r²SCAN predicts that YMnGeO5 [C2/c, monoclinic] has a largest altermagnetic splitting of 0.29 eV, a mean altermagnetic splitting of 0.066 eV and a lead of the best altermagnetic order over the best other of 0.2 meV per magnetic atom.

r²SCAN predicts that NaNiF3 [Cmcm] has a largest altermagnetic splitting of 0.01 eV, a mean altermagnetic splitting of 0.002 eV and a lead of the best altermagnetic order over the best other of 0.0 meV per magnetic atom.

r²SCAN+U gives FeSbO4 [I41md, tetragonal] a largest altermagnetic splitting of 0.59 eV, a mean altermagnetic splitting of 0.123 eV and a lead of the best altermagnetic order over the best other of 14.1 meV per magnetic atom.

r²SCAN+U gives MnFeO3 [Cc, monoclinic] a largest altermagnetic splitting of 0.21 eV, a mean altermagnetic splitting of 0.058 eV and a lead of the best altermagnetic order over the best other of 11.3 meV per magnetic atom.